Simulation summary

Task: estimate the optB88-vdW result for orthorhombic BaPdS2 (Cmcm, no. 63) ((001) plane strained biaxially by -1%).
Answer: atomic volume 26 Å^3/atom

Task: estimate the DFT-PBEsol result for orthorhombic Mg2GaSbN4 (Pmc2_1, no. 26) (remark: doubtful).
Answer: directional harmonic mean hole mass ⟨1/mh*⟩⁻¹ 1.454 mₑ

Task: estimate the hybrid DFT (HSE06) result for NaPb3Ta2O9 (P-3m1).
Answer: density of states within about 0.4 eV of the Fermi energy 0.564 states/eV per atom

Q: What does DFT (r2SCAN) give for a sheet of indium(II) selenide?
A: The E_vac − E_VBM is 6.2 eV.

Q: What does hybrid DFT (HSE06) give for SrIr2Si2 (I4/mmm) (-1.5% uniaxial strain along [100])?
A: The density of states within about 0.2 eV of the Fermi energy is 0.202 states/eV per atom.

Q: What does hybrid DFT (HSE06) give for Sn3Ge12Si (R3m) (-1.6% biaxial strain in the (0001) plane)?
A: The calculated bandgap energy is 0.0 eV.

Q: What does SCAN+rVV10 give for tetragonal Nb3W4Mo (P4/mmm, no. 123)?
A: The atomic volume is 16 Å^3/atom.

Task: estimate the PBEsol+SOC result for tetragonal TiTa4Fe5 (P4/mmm, no. 123).
Answer: net spin moment 0.3 μ_B/atom

Q: What does vdW-DF-C09 give for SbBPAs (R3m)?
A: The density of states within about 0.2 eV of the Fermi energy is 0.233 states/eV per atom and the average band velocity magnitude at EF is 12.62 10⁵ m/s.

Task: estimate the r2SCAN+rVV10 result for triclinic CH3N3O2S (P-1, no. 2) (+1% uniaxial deformation along [001]).
Answer: me* 4.80 mₑ

Q: What does DFT-PBEsol give for HfTiP (P-62m) (-0.5% uniaxial strain along [11-20])?
A: The atomic volume is 16 Å^3/atom.

Task: estimate the DFT-PBEsol result for Sr2FeAsO6 (I4/m) (spins alternating (110) planes).
Answer: largest single-site spin moment (m_max) 3.797 Bohr magnetons, optical transition energy (median) 3.407 eV and ΔE relative to the FM-initialized calculation -146.1 meV per Fe atom